Formula; Symmetry; Case; Functional; Result
Ba2CuTeSe6; No. 87; -; DFT (PBEsol); formation enthalpy -0.8 eV per atom
In2O2Te; No. 139; keeping the Bi2O2Te lattice; r2SCAN meta-GGA; density of states within about 0.2 eV of the Fermi energy 0.341 states/eV per atom